Computed values

According to HISS, an As vacancy near the heterointerface of In0.5Ga0.5P grown pseudomorphically on GaAs(001) (in GaAs, 7.7 Å from interface 1, bonded to 4 Ga atoms) (remark: one site in one model; shallow levels aren't counted; the defect moves or rebonds away from this site) has an energetically favoured charge state with E_F at the top of the GaAs valence band of 3 e and a thermodynamically stable charge state at E_F = E_CBM in GaAs of -3 e. According to DFT-r2SCAN, a Ga vacancy in the interface region of an Al2O3 overlayer on Ga-terminated GaAs(001) (9.0 Å into the GaAs from interface 2, the lower cation-terminated (001) face of GaAs against Al2O3, at a site bonded to 4 As) (remark: one site in one model; shallow levels aren't counted; the defect moves or rebonds away from this site) has an energetically favoured charge state with E_F at the top of the GaAs valence band of 1 e and a thermodynamically stable charge state at E_F = E_CBM in GaAs of -3 e. According to DFT-r2SCAN, the Ga_As substitutional defect near the HfO2/GaAs(110) interface (depth 3.1 Å into GaAs from interface 1 (top GaAs(110)/HfO2 interface), bonded to 4 Ga) (remark: one site in one model; shallow levels aren't counted) has an energetically favoured charge state with E_F at the top of the GaAs valence band of 0.00 e and a thermodynamically stable charge state at E_F = E_CBM in GaAs of -2 e. According to TASK, interstitial H near the interface of pseudomorphic Al0.25Ga0.75As on GaAs(001) (0.1 Å into the GaAs from interface 1, bonded to 1 As + 1 Ga at charge +1, bonded to 1 Ga at charge -1) (remark: one site in one model; shallow levels aren't counted) has an energetically favoured charge state with E_F at the top of the GaAs valence band of 1 e and a thermodynamically stable charge state at E_F = E_CBM in GaAs of -1 e.